Simulation summary

Calculations on an I atom (bonded to Si, and to Si and Co of the surface; one of 2 alike) of intact adsorbed SiI4 on clean CoSi2(111) surface with Si–Co–Si trilayer termination (surface concentration Γ = 0.91 nm⁻²) with r2SCAN on r2SCAN+rVV10 geometries (remark: at best metastable, as a reacted form is lower) yield a Bader charge on I in the ground state of -0.29 e, an atoms-in-molecules (AIM) charge on I with the core vacancy present and its charge counted of 0.04 e and a gain in QTAIM electron population of the adsorbate due to the core hole (exaggerates the charge transfer) of 0.72.

With r2SCAN on r2SCAN+rVV10 geometries, we obtain for an I atom (in I3Ti; bonded to Ti, and to Rh of the surface) of reacted TiI4 (split into I3Ti (on Rh) and I (on Rh)) on bare Rh(111) (coverage 1.01 per nm²) (remark: other products may be lower) a Bader charge on I in the ground state of -0.41 e, an atoms-in-molecules (AIM) charge on I with the core vacancy present and its charge counted of 0.00 e and a gain in QTAIM electron population of the adsorbate due to the core hole (exaggerates the charge transfer) of 0.77.